Computed values

Within r²SCAN, Zr2Al3 (Fdd2) is found to have an interband ε2 (0.5 eV) of 44, an interband ε2 (0.75 eV) of 25, an interband ε2 (1 eV) of 27, an interband ε2 (1.25 eV) of 26, an interband ε2 (1.5 eV) of 25 and an interband ε2 (2 eV) of 20.
Within r2SCAN+rVV10, La₃P₂S (Immm) is found to have an interband ε2 (3 eV) of 5.5 and an interband ε2 (5 eV) of 6.9.